compound; space group; case; functional; remark; result
orthorhombic Y2In(012) surface; Pnma; -; r2SCAN; -; work function 3.56 eV
cubic Ta2NbIr; Fm-3m; -; r2SCAN; -; computed band gap 0.00 eV
inverse spinel MgGa2O4; Imma; interstitial F; r2SCAN; with one O atom pushed out of its site; volume that one added F atom takes up 11.2 Å³
orthorhombic Cu3PSe2S2; Pmn21; neutral missing copper atom; r2SCAN; -; change of the net moment by a vacancy 0.00 μB